Calculated properties

HSE06 run on silicon vacancy (V_Si) near the interface of SiO2 with (001)-oriented Si0.75Ge0.25 coherently strained to silicon, 4.8 Å into Si0.75Ge0.25 from interface no. 2, site having 1 Ge and 3 Si atoms as bonding partners (remark: one site in one model; a nearby site is lower; a lower state of another sort isn't counted; this method missed its lab check; includes rebonding) finished: vertical charge transition level above the Si0.75Ge0.25 VBM (charge 0 → -1) = 0.79 eV, lattice relaxation energy following the vertical 0 → -1 transition = 0.26 eV, vertical charge transition level above the Si0.75Ge0.25 VBM (charge -1 → 0) = 0.30 eV, lattice relaxation energy following the vertical -1 → 0 transition = 0.23 eV, mass-weighted atomic displacement on charge capture or emission, ΔQ (0/-1) = 5.3 amu^½ Å